Computed values

LiGe [P4/mmm, no. 123] (compare: structure) was studied in RPBE against the same structure, where its DFT-RPBE total energy minus that of the lower structure reported for this attempt equals 20 meV atom⁻¹.
Within RPBE against the same structure, WTcIr2 [Pmm2, no. 25] (compare: structure) is found to have a DFT-RPBE total energy minus that of the lower structure reported for this attempt of 23 meV atom⁻¹.
AlAsO4 [Cmmm, no. 65] (compare: structure) was studied in RPBE against the same structure, where its DFT-RPBE total energy minus that of the lower structure reported for this attempt equals 144 meV atom⁻¹.
B2 NiGa [Pm-3m] (compare: structure) was studied in RPBE against the same structure, where its DFT-RPBE total energy minus that of the lower structure reported for this attempt equals 54 meV atom⁻¹.
Within RPBE against the same structure, NiIrZn2 [Fm-3m] (compare: structure) is found to have a DFT-RPBE total energy minus that of the lower structure reported for this attempt of 12 meV atom⁻¹.
Within RPBE against the same structure, CaAl2S4 [I-4, no. 82] (compare: structure) is found to have a DFT-RPBE total energy minus that of the lower structure reported for this attempt of 24 meV atom⁻¹.